Simulation summary

crystal & space group & case & theory & remark & result \\
\hline
AmBi & R3̄m & - & DFT (r2SCAN) & - & density of states within about 0.4 eV of the Fermi level 1.753 states/eV per atom; shear modulus (Hill average) 17.09 GPa; Young's modulus (Hill average) 45.17 GPa; elastic constant C11 64.88 GPa; elastic constant C12 22.57 GPa; elastic constant C13 38.19 GPa \\
Re₂Sn₃Te₁₀ & P3̄m1 & - & DFT (LDA) & - & density of states within about 0.4 eV of the Fermi level 0.782 states/eV per atom \\
Sc4PSeS2 & Cmmm & - & DFT-PBEsol & - & density of states within about 0.4 eV of the Fermi level 0.440 states/eV per atom; energy relative to the P2/m order -7.461 meV/atom \\
Pt₅Ni₇ & Pmmm & - & DFT (r2SCAN) & - & density of states within about 0.4 eV of the Fermi level 1.084 states/eV per atom; spin polarisation near the Fermi level -64.37 %; largest spin moment on one atom 0.958 μB \\
Pd₂Cu₁₃ & P1̄ & (001) plane strained biaxially by +3%, remaining dimensions unchanged & DFT-PBEsol & - & density of states within about 0.4 eV of the Fermi level 0.336 states/eV per atom; energy relative to the unstrained cell 23.08 meV/atom; mean in-plane stress, positive in tension 9.598 GPa \\
Ta2MnSe4 & C2/m & spins parallel & LDA (VWN) & - & density of states within about 0.4 eV of the Fermi level 0.528 states/eV per atom; spin polarisation near the Fermi level -0.47 %; largest spin moment on one atom 3.809 μB \\
HfTaTi₂O₈ & C2/m & +3% (001) biaxial strain & DFT (r2SCAN) & - & density of states within about 0.4 eV of the Fermi level 0.230 states/eV per atom; spin polarisation near the Fermi level 87.84 %; largest spin moment on one atom 0.437 μB; energy relative to the unstrained cell 20.61 meV/atom; mean in-plane stress, positive in tension 9.749 GPa \\
RhPdIn₂ & Fm3̄m & - & mBEEF & doubtful & density of states within about 0.4 eV of the Fermi level 0.528 states/eV per atom \\
Cu₄SnGeTe₆ & Cm & uniaxial strain ε = -0.5% along [010] & DFT (LDA) & - & density of states within about 0.4 eV of the Fermi level 0.230 states/eV per atom \\
V₅Re₆Si & Cmmm & - & OFR2 & - & density of states within about 0.4 eV of the Fermi level 0.464 states/eV per atom \\
Fe₂Pd₁₂ZnHg & I4/mmm & nonmagnetic calculation & SOGGA11 & - & density of states within about 0.4 eV of the Fermi level 1.532 states/eV per atom \\
Zr8In4GaSn3 & I4/mmm & - & DFT (r2SCAN) & doubtful & density of states within about 0.4 eV of the Fermi level 0.554 states/eV per atom \\